Computed values

Crystal; Case; Method; n(gauche) for the tail bonds [per cell]; Average number of molecule–surface bonds [per molecule]; Mean d(S_mol–Zn_surf) [angstrom]
uncovered (10-10) surface of hexagonal wurtzite-type ZnO; ordered monolayer of the thiol C12H23F3S (R-SH → RS* + H*, R = 12,12,12-trifluorododecyl, H* on a surface anion), molecules packed at 2.98 per nm², 1 to a cell; rev-vdW-DF2; 0; 2; 2.42